Task: estimate the HSE06+D3(BJ) result for Br4ICl3 (Imm2) (remark: doubtful: it includes the strain energy of another functional's geometry).
Answer: energy of mixing ΔE_mix (reference states: BrCl and BrI, both in space group Cmcm) -17.89 meV atom⁻¹